## B4 ZnO, Al_Zn defect, charge +1, C3v symmetry, atom: the defect's Al, with 4 O as neighbours
r2SCAN meta-GGA results
on-site IFC along the stiffest principal axis (rest of the lattice fixed): 25.3 eV/Å²
self-force constant along the middle principal axis with the rest of the lattice frozen: 25.2 eV/Å²
on-site force constant along the softest direction (all other atoms fixed): 23.9 eV/Å²